DFT results

With HSE, we obtain for hexagonal Cs2SrScBr6 (space group No. 187) a calculated Eg^dir of 1.52 eV. With HSE, we obtain for monoclinic NiI4 (space group No. 12) a calculated Eg^dir of 0.80 eV.